When intermetallic Ir₇Al (P4/mmm) is calculated with DFT-r2SCAN, the volume is 14.1 Å³ per atom.